First-principles data

1. ZnO, O-site N (N_O), charge -1, no free-carrier scattering, 1e20 defects/cm³, 300 K, relaxation-time approximation: PBEsol (partly with r2SCAN force constants) + T-matrix and Boltzmann transport (remark: the same calculation in r2SCAN missed its lab check on dopants that give free carriers; the defect's scattering is probably a little low) phonon frequency (below which 50% of the heat is carried) 2.1 THz, phonon mean free path (below which 50% of the heat is carried) 130 nm
2. SrHfO₃ perovskite, (001) film at +2% biaxial strain, space group Pnma, pseudocubic axes a ≤ b: DFT (PBEsol) (remark: the same calculation in PBEsol on the r2SCAN+rVV10 structure missed its lab check) optical permittivity along a 4.46, optical permittivity along b 4.46, optical permittivity along c 4.40
3. appearance of F⁺ from gaseous FeF(CO)₃ under electron impact (co-products: Fe(CO)₃ + 2 e⁻): ωB97M-V//ωB97X-D3(BJ) (remark: not checked against measurements; far from the other functionals; a ground state's spin is unsure) thermochemical threshold energy at 0 K 22.11 eV
4. reaction Ru(PhEt)(chd)* → Ru(chd)* + PhEt* on Ru(0001) precovered with 0.6 PhEt per nm², 1.59 nm² cell, PhEt: ethylbenzene, chd: 1,3-cyclohexadiene: rev-vdW-DF2 (remark: this method missed its lab check on clean surfaces' barriers; the clean surface's value is doubtful; DFT didn't follow the whole path) energy of the transition state less that on the clean surface, both relative to the gas -0.12 eV
5. aqueous speciation reaction [WO₂(OH)₂(H₂O)₂] + C₆H₆O = [WO₂(C₆H₅O)(OH)(H₂O)₂] + H₂O, ligand, in any protonation state: phenolate: PBE0-D3(BJ)/SMD//B3LYP-D4 with no outer waters (remark: not checked against measurements, and ωB97M-V/SMD's mean absolute error on binding constants is 8.1 log units) log10 of the equilibrium constant at 25 °C -1.5
6. adsorbate-free W (110) facet, Hf atom (bonded to 4 F, and to W of the surface) of intact adsorbed HfF4, coverage 0.88 per nm²: r2SCAN ΔSCF on r2SCAN+rVV10 geometries (remark: not checked against measurements; less sure for a transition metal in a compound) core-level Hf 4f7/2 binding-energy shift (relative to Hf bonded to 4 F in gaseous HfF4, after adding the adsorbate-free surface's work function) -4.62 eV, initial-state part of the Hf 4f7/2 shift (relative to Hf bonded to 4 F in gaseous HfF4, after adding the adsorbate-free surface's work function) -0.46 eV, final-state (screening) part of the Hf 4f7/2 shift (relative to Hf bonded to 4 F in gaseous HfF4, after adding the adsorbate-free surface's work function) -4.16 eV
7. amorphous oxide with a metal composition of In:Ga:Zn = 1:1:2, O atom (bonded to 1 In, 1 Ga and 2 Zn; 3.00 Å from the defect) at an O vacancy (charge +2; the missing O was bonded to 1 In, 1 Ga and 2 Zn; nearest metals Zn at 2.4 Å, In at 2.5 Å, Zn at 2.7 Å, Zn at 2.9 Å and Ga at 3.0 Å): LAK on r2SCAN geometries (remark: such values missed their lab check; a learned potential made the glass; includes a lasting rearrangement of the glass) quadrupole coupling C_Q of ¹⁷O 2.70 MHz
8. baddeleyite-type HfO₂, B in an interstitial position (Bᵢ), charge +1, C1 symmetry, atom: the defect's B, with 2 O and 3 Hf as neighbours: r2SCAN meta-GGA single-atom (Einstein) wavenumber (stiffest axis, with all other atoms held) 917 cm-1, single-atom (Einstein) wavenumber (middle axis, with all other atoms held) 846 cm-1, single-atom (Einstein) wavenumber (softest axis, with all other atoms held) 485 cm-1
9. gaseous Ru(OH)2, name: dihydroxoruthenium: ωB97M-V//ωB97X-D3(BJ) ground-state spin multiplicity 5
10. vanadium on Mo's site beside O on S's site in free-standing monolayer 2H-MoS2: r2SCAN+rVV10 (remark: not checked against measurements) formation energy when neutral (from bcc V, O2 gas, bcc Mo and α-S) -1.33 eV
11. CeF₅²⁻ ion in water solution, trigonal bipyramidal, doublet: ωB97M-V/SMD//B3LYP-D4 with no outer waters lowest Wiberg bond order from Ce to F 0.55, highest Wiberg bond order from Ce to F 0.60
12. non-crystalline InGaZnO₄ formed by cooling at 270 kelvin per picosecond, In atom (bonded to 6 O; 3.93 Å from the defect) at an O vacancy (charge 0; the missing O was bonded to 2 In and 2 Zn; nearest metals Zn at 1.7 Å, In at 1.9 Å, In at 2.1 Å, Zn at 2.6 Å and Zn at 3.2 Å): HSE06 on r2SCAN geometries (remark: such values missed their lab check, which had only other elements; a learned potential made the glass) quadrupole coupling C_Q of ¹¹⁵In -169 MHz
13. gaseous OsH4, name: osmium tetrahydride: ωB97M-V without VV10//ωB97X-D3(BJ) dipole moment 0.00 D
14. Ge [Fd-3m], ordered alloy with Si on 1 of 8 Ge sites, neutral Ge7Si cell of symmetry P-43m, in shear on (111) along [11-2], other stresses relaxed: r2SCAN meta-GGA strain energy (at 35% shear strain) 248.8 meV/atom
15. the reaction Ni(CO)4* → Ni(CO)3* + CO* on Ni/Si-terminated NiSi(111) precovered with 2.6 H per nm², 1.16 nm² cell: harmonic transition-state theory on optB88-vdW//rev-vdW-DF2 (remark: the same calculation in rev-vdW-DF2 missed its lab check on clean surfaces' barriers; an adsorbed state may be short-lived; only an estimate, as no saddle converged; may be too fast, as any rise to the separated fragments isn't counted) log10 of the forward rate constant in s⁻¹ (200 °C) 12.0, log10 of the forward rate constant in s⁻¹ (300 °C) 12.1, log10 of the forward rate constant in s⁻¹ (400 °C) 12.1
16. amorphous In-Ga-Zn oxide (In:Ga:Zn = 1:1:4), H atom (neighbours Zn at 1.80 Å (which has 3 O), Zn at 1.83 Å (3 O), Zn at 1.99 Å (3 O); nearest O at 2.68 and 2.71 Å; H at 2.27 Å) at an O vacancy holding two H (charge +1; as two H on metals; the missing O was bonded to 1 In and 3 Zn; nearest metals Zn at 1.8 Å, Zn at 1.9 Å, Zn at 2.1 Å, In at 2.6 Å and Ga at 3.2 Å): r2SCAN meta-GGA (remark: a learned potential made the glass; this form is never the stable one in HSE06) isotropic ¹H hyperfine coupling 275 MHz, principal ¹H hyperfine value (smallest in size) 272 MHz, principal ¹H hyperfine value (middle in size) 273 MHz, principal ¹H hyperfine value (largest in size) 279 MHz
17. Ag migration along the Σ5 (310)[001] symmetric tilt grain boundary in fcc Au: DFT (PBEsol) (remark: the same calculation in r2SCAN missed its lab check; may depend on the cell's width) activation energy including any defect formation (along [1-30]) 0.91 eV, activation energy in the easiest direction minus the bulk's -0.48 eV, activation energy in the easiest direction minus the bulk's, plus the segregation energy -0.50 eV
18. gaseous Zr(NH2)3, name: triamidozirconium: ωB97M-V//ωB97X-D3(BJ) (remark: not checked against measurements) vertical ionization energy 5.79 eV, adiabatic ionization energy 5.72 eV, adiabatic electron affinity 0.08 eV, anion vertical detachment energy 0.26 eV
19. an antiparallel bilayer of PtS2 midway between AbC AcB and AbC BaC stacking, under a vertical pressure of 1 GPa, sites lettered from the bottom, anions in capitals: HSE06-D3(BJ) on r2SCAN+rVV10 geometries (remark: not checked against measurements; sensitive to the layer spacing, which this method didn't relax) energy (enthalpy) relative to AbC AcB stacking 44.45 meV per unit cell
20. amorphous La₂O₃ on an amorphous HfO₂ substrate, O atom (bonded to 4 La at 2.23 to 2.72 Å; 1.5 Å into the amorphous La2O3 from the interface) in a stack: HSE06 ΔSCF (remark: atoms' shifts narrowly missed their lab check; one small model of the interface) core-level O 1s binding-energy shift (relative to the mean line inside the amorphous La2O3) 0.10 eV
21. loss of one H atom from adsorbed SiHF to the Rh(211) surface, leaving SiF* and H*: non-spin-polarized r2SCAN+rVV10//rev-vdW-DF2 (remark: the same calculation in rev-vdW-DF2 missed its lab check; these minima needn't be the lowest) forward barrier from the local minimum just before the transition state 0.102 eV, reverse barrier from the local minimum just after the transition state 0.482 eV
22. native oxide of Co metal (wurtzite CoO(0001) model, 5.7 bridging OH groups per nm²), inhibitor layer of butylphosphonic acid (bound by BuPO3H2 → PC4H10O3* + H*), 1.40 nm² cell: optB88-vdW//r2SCAN+rVV10 (remark: r2SCAN+rVV10 missed its lab check on layers' densities and losses; some protons have moved; this method nearly closes the oxide's gap) saturation coverage (until sites run out or further molecules gain over 1.3 eV less than the first) 2.8 molecules per nm²
23. gas-phase reaction SiCl4 + HF → SiFCl3 + HCl: transition-state theory on PBE0-D3(BJ) (remark: not checked against measurements; the barrier from the reactants' complex may be much higher) log10 of the rate per molecule in s⁻¹ under 100 Pa of the co-reactant (200 °C) -9.5, log10 of the rate per molecule in s⁻¹ under 100 Pa of the co-reactant (300 °C) -7.2, log10 of the rate per molecule in s⁻¹ under 100 Pa of the co-reactant (400 °C) -5.6
24. Ni3Al [Pm-3m], interstitial Cl, most stable site, Cl next to 6 Ni, Cl taken from Cl2 gas: r2SCAN meta-GGA (remark: not checked against measurements; run without spin, though r2SCAN would give the crystal moments; the small cell strains the interstitial, raising its energy) solution energy (without zero-point energy) 4.11 eV, solution energy (with zero-point energy) 4.17 eV
25. isolated system of one neutral cobalt atom and one neutral cesium atom, lowest electronic state found, relative to the separate atoms: scalar-relativistic LDA (remark: not checked against measurements) interaction energy (0.7 Å apart) 679.8 eV, interaction energy (0.8 Å apart) 409.2 eV, interaction energy (0.9 Å apart) 244.6 eV, interaction energy (1 Å apart) 147.0 eV, interaction energy (1.1 Å apart) 89.56 eV, interaction energy (1.2 Å apart) 55.01 eV
26. dissociative electron ionisation of an isolated ICl₃ molecule into ICl₂⁺, atomic chlorine and 2 outgoing electrons: r2SCAN-D4//ωB97X-D3(BJ) (remark: not checked against measurements) thermochemical threshold energy at 0 K 10.78 eV
27. isolated system of one neutral ruthenium atom and one neutral thallium atom, lowest electronic state found, positive if the Tl end is positive: scalar-relativistic r2SCAN dipole moment (1.5 Å apart) -0.96 D, dipole moment (1.6 Å apart) -0.94 D, dipole moment (1.8 Å apart) 0.33 D, dipole moment (2 Å apart) 0.42 D, dipole moment (2.2 Å apart) 0.52 D, dipole moment (2.4 Å apart) 0.75 D
28. CH₂CH* on Al/Rh-terminated RhAl(110): optB88-vdW//rev-vdW-DF2 (remark: the same calculation in rev-vdW-DF2 missed its lab check) formation energy (against CH4(g) and H2(g)) 2.09 eV
29. H₃O⁺-assisted hydrolytic P–F bond scission in aqueous [PH(O)₂–F]⁻, 3 further explicit waters, etchant at 1 mol/L, associative path: DLPNO-CCSD(T)/CBS//B3LYP-D4 plus ωB97M-V/SMD solvation (remark: this method missed its lab check; probably too high, as the hydronium must stay beside the bond) Gibbs energy barrier at 25 °C (largest rise from the reactants or any minimum reached first) 94.6 kJ/mol, log10 of the Eyring rate per bond in s⁻¹ (25 °C, 1 mol/L of etchant) -3.8
30. clean TiN(100) surface, C atom (bonded to 2 H, O and C) of intact adsorbed SiMe3(OEt), coverage 0.86 per nm²: r2SCAN on r2SCAN+rVV10 geometries (remark: the hole is probably overscreened in this small cell) Bader charge of C (with the core hole, counting its charge) -0.61 e, adsorbate's gain of Bader electrons with the core hole (which overstates the charge transfer) 0.58
31. gaseous CuF(dmap)⁺, triplet, cation of: (1-dimethylamino-2-propoxo)fluorocopper: r2SCAN-D4//ωB97X-D3(BJ) (remark: the singlet is spin-contaminated, so the true gap is probably about twice this; a ground state's spin is unsure; the ion is at best metastable) electronic energy of the singlet relative to the triplet 0.10 eV
32. appearance of Br⁺ from gaseous FeBr(CO) under electron impact (co-products: Fe(CO) + 2 e⁻): B2GP-PLYP-D3(BJ)//ωB97X-D3(BJ) (remark: not checked against measurements; a ground state's spin is unsure) thermochemical threshold energy at 0 K 16.04 eV